spin-polarized r²SCAN+rVV10 on geometries relaxed without spin run on polar Pca2_1 Hf0.5Zr0.5O2(001) slab between the (110) faces of two vanadium electrodes shorted together, 8 cation planes thick, ordered alloy, bcc V strained to fit the film, abrupt single-domain model, polarization counted from cubic fluorite, polarized from bottom to top, with one O moved from the film's outermost layer into the electrode at the bottom interface, one per 79 Å², neutral cell (remark: the same calculation in r2SCAN+rVV10 missed its lab check) finished: O transfer energy from the film into the electrode = 0.85 eV